{"formula": "BN", "sg": "F-43m", "case": "Ni on B's site, charge 0, spin 3/2, about Td symmetry, nucleus: B with 4 N at 1.55 to 1.56 Å, 5.12 Å from the atom with the most spin, mean of 12 alike", "xc": "DFT-HSE06", "remark": "in a test radical the isotropic part was over 25% off the all-electron value", "principal ¹¹B hyperfine value (smallest in size) [MHz]": -0.04, "principal ¹¹B hyperfine value (middle in size) [MHz]": 0.07, "principal ¹¹B hyperfine value (largest in size) [MHz]": 0.63, "core-polarization part of the isotropic ¹¹B hyperfine coupling [MHz]": -0.06}